Simulation summary

Cd4Zn3Te7 (space group Imm2), Hg substituting for Cd (site 4 of 4), 1 in 8 / HSE06 / computed maximum bandgap in the neighbourhood of the Fermi energy 1.520 eV / computed energy of the lowest unoccupied state relative to the highest occupied state 1.520 eV
La6CoSn2 (space group P-62m) / mBEEF (remark: doubtful: it includes the strain energy of another functional's geometry) / E_form -0.48 eV per atom
Ti3Co2Ga3 (space group P31m), neutral Co vacancy, 24-atom cell / r2SCAN / mean radial displacement of the defect's first coordination shell (positive outward) -0.028 Å / largest displacement magnitude among host-lattice atoms 0.094 Å
AcCl4Cs (space group Fd-3m) / HSE06 / computed band-gap energy 4.96 eV
Ba2CuPtSb2 (space group P-6m2) / BLYP (remark: doubtful) / N(E) within ~0.4 eV of EF 0.389 states/eV per atom
Ga2MgTi (space group P4/mmm) / r2SCAN / N(E) within ~0.4 eV of EF 0.386 states/eV per atom
NaRhSe2 (space group R-3m), Cr_Rh center, 1 in 7 / PBEsol / substitution energy E_sub -0.28 eV
AlMoNTi (space group P-3m1), neutral Ti_Mo center, 32-atom cell, from the pure elements / SG4 (remark: doubtful: it includes the strain energy of another functional's geometry) / E_form -2.36 eV
In2Ir(101) slab (space group I4/mcm), 6.4 Å film / r2SCAN / work function Φ 4.52 eV
BiCuO3(001) slab (space group P21/c), 8.4 Å film / r2SCAN+D3(BJ)-ATM / ionization potential 5.62 eV
MoS2Se2W (space group P2/m) / r2SCAN+D3(BJ) / E_form -0.85 eV per atom
CuIr4La2P3 (space group P-4m2), Lu_La center, 1 in 6 / r2SCAN-L (remark: doubtful: it includes the strain energy of another functional's geometry) / substitution energy E_sub 0.56 eV
Mn2FeGe (space group F-43m), (110) surface, 4.0 Å film / r2SCAN (remark: doubtful) / work function Φ 4.05 eV
InPd4Y5 (space group P4/mmm), La_Y center (14-fold site), 1 in 20 / HSE06 / N(E) within ~0.4 eV of EF 0.513 states/eV per atom
CrB-type NbB (space group Cmcm), Ir substituting for Nb, 1 in 14 / PBEsol / substitution energy E_sub 1.87 eV
Au2BiPd2, (100) film, about 14 Å thick (on the ordered crystal's own axes), with Ag for the outermost Au / optPBE-vdW / work function Φ 4.65 eV
GaSn2Y6 (space group P-62m) / PBEsol / N(E) within ~0.2 eV of EF 1.671 states/eV per atom / Voigt–Reuss–Hill shear modulus 30.50 GPa / VRH Young's modulus 78.45 GPa / second-order elastic constant C11 106.6 GPa / second-order elastic constant C12 45.77 GPa / second-order elastic constant C13 43.68 GPa
YRhGa (space group Pnma), (010) surface, 6.4 Å film / r2SCAN / work function Φ 3.53 eV
HfTa5W6 (space group Immm) / PBEsol / computed band-gap energy 0.00 eV
N3Nb2Ta (space group P21/m) / WC / N(E) within ~0.4 eV of EF 0.208 states/eV per atom
Ni7V (space group Amm2) / r2SCAN / volume per atom 10.6 Å^3/atom
KO6RuTe (space group P312), neutral Ru_i center, 27-atom cell, from the pure elements / PBEsol (remark: not the ground state) / E_form -0.76 eV
titanium(10-11) slab (space group P6/mmm), 20.5 Å film / LDA (remark: doubtful: it includes the strain energy of another functional's geometry) / specific surface energy 2.33 J/m^2 [measured: Ti (P63/mmc): mean surface energy = 1.7 J/m²]
Mo4Ta2W3(11-20) slab (space group P-3m1), 6.7 Å film / r2SCAN+SOC / N(E) within ~0.2 eV of EF 0.879 states/eV per atom